First-principles data

La3Cu3Sb4 (I-43d) by DFT-r2SCAN → electron band mass 0.28 m0
Y3SbO7 (Cmcm) by DFT-r2SCAN → electron band mass 0.60 m0
FrAcSe2 (R-3m) by r2SCAN+rVV10 → electron band mass 0.51 m0
KPu(AsO4)2 (C2/m) by DFT-r2SCAN → electron band mass 25.00 m0